Calculated properties

When the reaction Ga-O-H* + HfCl4 → Ga-O-HfCl3* + HCl (next cycle's ligand exchange; following O-H* + GaMe3 → O-GaMe2* + CH4 and then O-GaMe2* + H2O → O-GaMe(OH)* + CH4 and then O-GaMe(OH)* + H2O → O-Ga(OH)2* + CH4; the grafted Ga is bonded to one O and one OH of the surface) on low-cristobalite SiO2(101) with 4.9 single silanol groups per square nanometre (1.63 nm² cell) is calculated with r2SCAN+rVV10, the d(H–Cl) at the TS (bond formed) is 1.30 Å, the d(Hf–O) at the TS (bond formed) is 1.96 Å, the TS bond length of the O–H bond that is cleaved is 1.99 Å, the TS bond length of the Hf–Cl bond that is cleaved is 2.90 Å and the lower bound on ν‡ (imaginary mode, absolute value) is 111 cm⁻¹.